DFT results

Crystal & Space group & Case & Method & Remark & Result \\
\hline
Zn5SeTe4 & Cm & - & r²SCAN & - & volume 27.3 Å³ per atom \\
AgSn & P6/mmm & - & LDA & doubtful & density of states within about 0.2 eV of the Fermi level 0.406 states/eV per atom \\
orthorhombic PbHg$_{2}$STe$_{2}$ & #44 & - & r²SCAN & - & formation energy -0.21 eV per atom \\
MgBe3Se4 & P-43m & +1.5% biaxial strain in the (001) plane & r²SCAN & - & computed band gap 3.10 eV \\
orthorhombic In$_{2}$Al$_{3}$PAs$_{4}$ & #44 & ε$_{biax}$ = +3% in the (001) plane & GGA-PBEsol & doubtful & static dielectric constant 14.1 \\
orthorhombic Au$_{6}$InSn & #65 & shear strain of +0.75% between the [100] and [010] directions & GGA-PBEsol & - & reflectance at 589 nm 73.81 %; refractive index at 589 nm 1.873; extinction coefficient at 589 nm 4.511; refractive index at 193 nm 1.097; extinction coefficient at 193 nm 1.841 \\
Ba3Mn2S6 & I4/mmm & spins alternating (110) planes & BEEF-vdW & - & density of states within about 0.4 eV of the Fermi level 0.463 states/eV per atom; largest spin moment on one atom 3.309 μB \\
rhombohedral Sc$_{4}$CoAg$_{2}$Ga & #166 & - & r²SCAN & - & density 5.922 g/cm³; mean distance to the nearest neighbour 2.791 Å; lattice constant a 4.713 Å; lattice constant c 22.92 Å; mean distance from the Ag site to its 14 nearest neighbours 3.074 Å \\